Calculated properties

With r2SCAN, we obtain for CoNi2 (P21/m) a rigidity modulus of 91.4 GPa, an E of 241 GPa, a Poisson's coefficient ν of 0.32, a ρ of 9.23 g cm⁻³, a bulk modulus under hydrostatic loading of 222 GPa and an elastic anisotropy (universal index) of 0.36.